First-principles data

With r2SCAN+rVV10, we obtain for the etch step (*O)2SiF2 + HF(g) + H2O(g) → (*O)SiF3 + *OH + H2O(g) (HF breaking the Si-O back bond, with H2O as the proton's relay) on a-SiO2 with 4.1 F atoms/nm² (reacting Si: initial d(Si-F) = 1.56, 1.58 Å, d(Si-O) = 1.60, 1.61 Å, 1.61 Å bond broken, 1.45 nm² supercell) (remark: this method missed its lab check on barriers; one patch of a glass that a learned potential made; one site of one small amorphous model; the surface is metastable, as it has a lower form) an energy barrier from the adsorbed reactants to the transition state of 0.40 eV, a TS energy relative to isolated reactants of -0.75 eV, an E_a,rev (from adsorbed products) of 0.28 eV and an overall energy barrier (largest increase from any state to a subsequent one, including desorption) of 0.76 eV.